First-principles data

## monoclinic AlNi3WMo2Ge2 (Pm)
DFT (r2SCAN) results
average Ni-site bond length (first coordination sphere): 2.613 angstrom

## orthorhombic Al7Ni5 (Amm2)
MACE-MPA-0 (machine-learned potential) results
E_f: -0.38 eV per atom

## trigonal Bi2Pb7 (P-31m)
r2SCAN+SOC results
calculated band-gap energy: 0.00 eV

## trigonal PtSrTeO6 (P312)
N12 results
calculated minimum direct band gap: 2.445 eV